trigonal Si₃CSn₂ (#156), Bi-for-Si substitution (next to 1 Si and 3 Sn), 1 in every 12 substituted by LAK (remark: doubtful: it includes the strain energy of another functional's geometry) → substitutional energy 2.2 eV
B2 nickel monoaluminide (#221), neutral Ni vacancy, periodic cell with 32 atoms by DFT-PBEsol → mean density of states in a window of roughly ±0.4 eV centred on EF 0.428 states/eV per atom
alpha-tin monoxide (#129), two-dimensional structure, 3-layer by PBE+D3 → ionization potential 4.3 eV [lab value: SnO (P4/nmm): ionisation energy 4.65 eV (film, p-type, measured in air, photoelectron spectroscopy in air)]
trigonal ordered InSe₀.₅S₀.₅ (#164), two-dimensional structure, 1L by PBE+D3(BJ) (remark: doubtful) → CBM depth below vacuum 4.4 eV
Pt3S2Se4 (P3m1), neutral Pt vacancy (site 2 of 3), 36-atom cell by DFT (LDA) → mean density of states in a window of roughly ±0.4 eV centred on EF 0.323 states/eV per atom
InGa2PAs2 (P3m1), (11-20) surface, 10.3 Å film by RPBE (remark: doubtful: it includes the strain energy of another functional's geometry) → surface energy 0.4 J m⁻²
rhombohedral Bi₂SSeTe (#160) by r2SCAN+rVV10 (remark: doubtful: it includes the strain energy of another functional's geometry) → formation energy from the elements -0.4 eV atom⁻¹
Cd2AsPSe6, neutral Se-on-Cd antisite (site 2 of 2) in a sheet, 30-atom cell by DFT (LDA) (remark: doubtful) → ionization potential 5.6 eV